r²SCAN+U predicts that Sr3Nb2MoO9 [P-3m1] (remark: metallic, and in good metals electrons carry most of the heat) has a ratio of bulk modulus to shear modulus of 2.05, a longitudinal wave velocity of 7.12 km/s, a transverse wave speed c_T of 3.87 km/s, a Debye sound velocity v_D of 4.32 km/s, a Debye temperature θ_D of 544 K and a minimal lattice thermal conductivity (k_min) of 1.5 W/m·K.
DFT (r2SCAN) predicts that TiV6Mo2 [C2/m] (remark: metallic, and in good metals electrons carry most of the heat) has a ratio of bulk modulus to shear modulus of 3.25, a longitudinal wave velocity of 5.61 km/s, a transverse wave speed c_T of 2.62 km/s, a Debye sound velocity v_D of 2.95 km/s, a Debye temperature θ_D of 363 K and a minimal lattice thermal conductivity (k_min) of 1.0 W/m·K.